Computed values

formula	space group	case	method	result
InAl₃P₄	P4̄3m	substitutional Sn on the P site (Sn_P)	r2SCAN, against HSE06's band edges	donor transition level below the conduction band minimum 1.84 eV; defect acceptor level above the valence band edge 1.16 eV; depth ΔE of the deepest defect level from the closer of E_c and E_v 1.16 eV
Ga7Te10	R32	As on Te's site	r2SCAN+rVV10, against HSE06's band edges	donor transition level below the conduction band minimum 0.74 eV; defect acceptor level above the valence band edge 0.93 eV; depth ΔE of the deepest defect level from the closer of E_c and E_v 0.74 eV; photon energy ħω_max at the maximum of the defect emission band 0.66 eV; classical barrier for nonradiative carrier capture 0.42 eV